Calculated properties

compound & space group & system & functional & remark & result & lab value \\
\hline
CaTl2Bi & P4/mmm & (112) surface & r2SCAN+rVV10 & - & surface energy 0.56 J m-2 & - \\
Ta3Ge & #82 & - & r²SCAN & - & heat of formation -0.31 eV per atom & - \\
Ca2CdTe3 & #9 & - & G0W0 with spin-orbit coupling & - & calculated band-gap energy 3.40 eV & - \\
Sr2P2S6 & P21/c & - & r²SCAN & - & V/N 24.2 Å^3/atom & - \\
Sc5Ga3 & I4/mcm & (114) surface & r2SCAN+rVV10 & - & surface energy 1.57 J m-2 & - \\
osmium diantimonide & #58 & elements: metals & r2SCAN+rVV10 & another defect is cheaper & formation energy E_f of the most favorable swap defect between two different elements 5.89 eV & - \\
(111)-oriented half-Heusler ZrPdSn surface & - & - & r²SCAN & - & surface energy 1.73 J m-2 & - \\
(100)-oriented SrZrGeO5 surface & #15 & - & r²SCAN & - & surface energy 0.74 J m-2 & - \\
Nb2B3 & #63 & indium dissolved at low concentration & r²SCAN & - & indium heat of solution 2.82 eV; enthalpy of solution of In at saturation 2.82 eV; In impurity relaxation volume Ω_rel 3.1 Å3 & - \\
(501)-oriented Fe4Co surface & #87 & - & r²SCAN & - & E_vac − EF 4.12 eV & - \\
TlGa15Ge8S8 & #5 & - & r2SCANh & - & magnetic moment per atom 0.00 μB per atom & - \\
(010)-oriented Sr4Rh surface & #64 & - & r²SCAN & - & hydrogen adsorption energy calculated with the r²SCAN functional -0.582 eV & - \\
LiBi9Si6O26 & #143 & - & r²SCAN & - & heat of formation -2.09 eV per atom & - \\
lead diselenide & #140 & - & r2SCAN+rVV10 & - & density 7.56 g/cm³; E_hull (compound itself excluded from the hull) 30 meV per atom; E_coh per atom 3.25 eV per atom; N(EF) 0.01 per eV per atom & - \\
delta-AuSn & #194 & - & r²SCAN & - & modulus of elasticity in shear 24 GPa; modulus of elasticity 65 GPa & Young's modulus = 87 GPa (δ, bulk specimen, nanoindentation) \\
La3Ru8B6 & Fmmm & (110) surface & r²SCAN & - & E_vac − EF 4.15 eV & - \\
Rb4SeS & #123 & - & r2SCAN+rVV10 & - & self-trapping energy EST of a hole 0.238 eV; hole polaron level depth (ε_pol − E_VBM) 0.68 eV & - \\
SrCaGe & #62 & - & G0W0 with spin-orbit coupling & - & calculated band-gap energy 1.00 eV & - \\
V3B2 & #127 & - & PBEsol & - & bulk modulus 274 GPa & - \\
GeSb2Se4 & R-3m & - & vdW-DF-cx & - & V/N 25.1 Å^3/atom & - \\
La2ZrO5 & C2/c & - & r²SCAN & - & calculated minimum direct band gap 3.78 eV & - \\
(100)-oriented Ta2CrB2 surface & #127 & non-spin-polarized & r²SCAN & - & surface energy 3.99 J m-2 & - \\
Sn2GeSi & #122 & B(Si) & the study of a defect (r2SCAN, against HSE06's band edges) & - & energy of formation of the defect with the Fermi energy at the gap centre, in the growth limit that favours it 0.93 eV & - \\
galena (lead(II) sulfide) & #225 & - & HSE06 & - & calculated minimum direct band gap 0.81 eV; calculated energy gap including spin-orbit interaction 0.31 eV & smallest direct gap = 0.41 eV (rocksalt, 300 K, direct), band gap = 0.41 eV (bulk) \\
ThAu2Al2 & #129 & - & r²SCAN & - & heat of formation -0.77 eV per atom & - \\
Fe3Ni3B2 & #4 & - & r²SCAN & - & magnetic moment per atom 1.04 μB per atom & - \\
HfZr2N & Cmc21 & - & r2SCAN+rVV10 & - & V/N 17.8 Å^3/atom & - \\
TmNi3As2 & #59 & - & r2SCAN+rVV10 & - & density 9.60 g/cm³; E_hull (compound itself excluded from the hull) -4 meV per atom; N(EF) 0.55 per eV per atom & - \\
(211)-oriented Al2SiTe surface & #122 & - & r²SCAN & - & surface energy 0.79 J m-2 & - \\
Cu16Cd8Si8TeSe24S7 & #8 & - & r2SCANh & - & magnetic moment per atom 0.00 μB per atom & - \\
TaNbO4 & #12 & Va(O)^{0}, at the O-rich extreme & r²SCAN & - & formation enthalpy 5.77 eV & - \\
Ba16Al31BO64 & #1 & - & HSE06 & - & calculated energy gap including spin-orbit interaction 5.65 eV & - \\